Simulation summary

CuZn₂GaTe₄ [No. 121] by Boltzmann equation in r2SCAN => Wigner coherence term as a fraction of the total lattice thermal conductivity at 300 K (r2SCAN, Boltzmann transport) 1.07 %, anisotropy factor κ_lat(max)/κ_lat(min) at T = 300 K from the BTE with the r2SCAN meta-GGA 1.01, smallest principal value of the lattice thermal conductivity tensor at 300 K from the Boltzmann transport equation with r²SCAN 12.13 W/mK, r2SCAN Boltzmann-equation mean phonon linewidth relative to frequency at 300 K 1.00 %, κl,avg at T = 300 K (r²SCAN) 12.22 W/mK